First-principles data

## amorphous In-Zn mixed oxide with a molar In-to-Zn ratio of 1:3, O atom (of those within 4 Å) whose 1s level changes most at an O vacancy (charge +2)
LAK ΔSCF on r2SCAN geometries results
remark: not checked against measurements; a learned potential made the glass; without the cell's charged background, about 0.2 eV higher per unit of positive charge; some sites include a lasting rearrangement of the glass
mean shift in O 1s core-electron binding energy (ΔCEBE) across 16 sites, measured from the oxygen average in the defect-free film: 0.24 eV
shift in O 1s core-electron binding energy (ΔCEBE) from the O average of the film without defects, minimum of 16 sites: -0.59 eV
O 1s core-level binding energy shift relative to the O average in the defect-free film (maximum over 16 sites): 0.90 eV
O 1s core-level binding energy shift relative to the O average in the defect-free film, averaged over the 4 sites bonded to 2 In and 2 Zn: 0.24 eV
O 1s core-level binding energy shift relative to the O average in the defect-free film, averaged over the 6 sites bonded to 1 In and 3 Zn: 0.34 eV
mean O 1s core-level binding-energy shift over the 3 sites bonded to 4 Zn (relative to the O mean in the defect-free film): 0.33 eV

## amorphous InGaZnO4 of low density (4.75 g/cm³), In atom (bonded to 5 O; 3.96 Å from the defect) at an O vacancy (charge 0; the missing O was bonded to 2 In and 1 Ga; nearest metals Ga at 1.6 Å, In at 1.8 Å, In at 2.4 Å, Ga at 3.4 Å and In at 3.6 Å)
r2SCAN meta-GGA results
remark: not checked against measurements; a learned potential made the glass; with the core hole its sign may differ
initial-state ΔBE(In 1s) vs. the In mean in the defect-free film: 0.01 eV
In 1s BE shift (initial state only, same atom, defective minus pristine): -0.03 eV

## alpha-quartz silicon dioxide, C atom occupying an O lattice site (C_O), charge +1, spin 1/2, about C1 symmetry
DD-PBE0 on HSE06 geometries results
remark: this charge is never the stable one
combined contribution of all carbon atoms to the net spin magnetisation: 0.75 electrons
combined contribution of all oxygen atoms to the net spin magnetisation: 0.20 electrons
combined contribution of all silicon atoms to the net spin magnetisation: 0.05 electrons

## gas-phase dissociation Sn(hmds)2 → Sn(hmds) + hmds, hmds: bis(trimethylsilyl)amido
B2GP-PLYP-D3(BJ)//ωB97X-D3(BJ) results
remark: not checked against measurements
dissociation energy at 0 K: 3.53 eV